{"compound": "Ta14Nb4W6GeS3", "space_group": "P4mm", "method": "PBEsol", "total magnetic moment per atom [Bohr magnetons per atom]": 0.00}
{"compound": "rhombohedral CaCdSe2", "space_group": "R-3m, #166", "system": "arsenic-for-selenium substitution", "method": "r2SCAN+rVV10, against HSE06's band edges", "donor transition level below the conduction band minimum [eV]": 2.15, "dopant acceptor ionisation energy from the valence-band edge [eV]": 0.82, "depth of the deepest CTL from the closest band edge [eV]": 0.82}